Calculated properties

DFT-r2SCAN run on beta-Si₃N₄ (#176), Bi substitutional on Si (Bi_{Si}) finished: QTAIM charge of the Bi atom with the defect in the +1 charge state = 2.18 e, QTAIM charge of the Bi atom with the defect in the 0 charge state = 1.62 e, QTAIM charge of the Bi atom with the defect in the -1 charge state = 1.61 e, QTAIM charge of the Bi atom with the defect in the -2 charge state = 1.09 e, QTAIM charge of the Bi atom with the defect in the -3 charge state = 0.60 e
r2SCAN+rVV10 run on 2H-WS₂ (#194), Bi substitutional on W (Bi_{W}) finished: QTAIM charge of the Bi atom with the defect in the 0 charge state = 1.29 e, QTAIM charge of the Bi atom with the defect in the -2 charge state = 1.23 e